Simulation summary

Task: estimate the DFT (r2SCAN) result for K2Cu4Sc4S9 [C2/m].
Answer: closest Cu–S contact distance 2.28 angstrom, closest Sc–S contact distance 2.55 angstrom and closest K–S contact distance 3.10 angstrom

Q: What does r2SCAN+rVV10 give for C20H11ClN2O2 [P-1]?
A: The closest C–H contact distance is 1.08 angstrom, the closest C–O contact distance is 1.22 angstrom, the closest C–N contact distance is 1.30 angstrom, the nearest-neighbour spacing d(C–C) is 1.38 angstrom and the closest C–Cl contact distance is 1.74 angstrom.

Q: What does DFT (r2SCAN) give for Nb₄FeCo [I422, #97]?
A: The closest Fe–Co contact distance is 2.46 angstrom and the closest Nb–Co contact distance is 2.63 angstrom.

Task: estimate the DFT (r2SCAN) result for CaAg₂ [Fd3̄m, #227].
Answer: nearest-neighbour spacing d(Ag–Ag) 2.86 angstrom and closest Ca–Ag contact distance 3.36 angstrom

Task: estimate the DFT (r2SCAN) result for Sc₆RhAl₃ [P2₁/m, #11].
Answer: closest Sc–Rh contact distance 2.69 angstrom and closest Sc–Al contact distance 2.84 angstrom

Q: What does r2SCAN+U give for Ba3ZnMo2O9 [C2]?
A: The closest Mo–O contact distance is 1.87 angstrom, the closest Zn–O contact distance is 2.08 angstrom and the closest Ba–O contact distance is 2.82 angstrom.

Task: estimate the DFT (r2SCAN) result for ordered TaMnIrGa₀.₅Al₀.₅ [P4̄m2, #115].
Answer: closest Ir–Al contact distance 2.62 angstrom, closest Ta–Ir contact distance 2.62 angstrom, closest Mn–Ga contact distance 2.63 angstrom and closest Ta–Mn contact distance 2.63 angstrom

Q: What does DFT (r2SCAN) give for TiCoPtCu [Pmmm, #47]?
A: The closest Pt–Cu contact distance is 2.58 angstrom and the closest Ti–Co contact distance is 2.58 angstrom.

Q: What does DFT (r2SCAN) give for KNaHfO₃ [C2/c, #15]?
A: The closest Hf–O contact distance is 1.91 angstrom, the closest Na–O contact distance is 2.27 angstrom and the closest K–O contact distance is 2.90 angstrom.

Task: estimate the r2SCAN+rVV10 result for Nb2Se3S [P3m1].
Answer: closest Nb–S contact distance 2.49 angstrom and closest Nb–Se contact distance 2.60 angstrom

Q: What does r2SCAN+rVV10 give for FrLi₃I₄ [Pm, #6]?
A: The closest Li–I contact distance is 2.72 angstrom and the closest Fr–I contact distance is 3.89 angstrom.

Task: estimate the r2SCAN+U result for K2NiPd3F12 [P1].
Answer: closest Pd–F contact distance 1.94 angstrom, closest Ni–F contact distance 1.98 angstrom and closest K–F contact distance 2.66 angstrom

Task: estimate the DFT (r2SCAN) result for Ti₃Ni₂IrAl₃ [P6̄2m, #189].
Answer: closest Ni–Al contact distance 2.53 angstrom, closest Ir–Al contact distance 2.55 angstrom and closest Ti–Ni contact distance 2.66 angstrom

Task: estimate the DFT (r2SCAN) result for LaZr2Si4 [Immm].
Answer: nearest-neighbour spacing d(Si–Si) 2.42 angstrom, closest Zr–Si contact distance 2.69 angstrom and closest La–Si contact distance 3.07 angstrom

Task: estimate the DFT (r2SCAN) result for AgPtAuF₆ [P3̄1c, #163].
Answer: closest Pt–F contact distance 1.96 angstrom, closest Ag–F contact distance 2.46 angstrom and closest Au–F contact distance 2.46 angstrom

Q: What does r2SCAN+rVV10 give for PtI3 [C2/c]?
A: The closest Pt–I contact distance is 2.63 angstrom.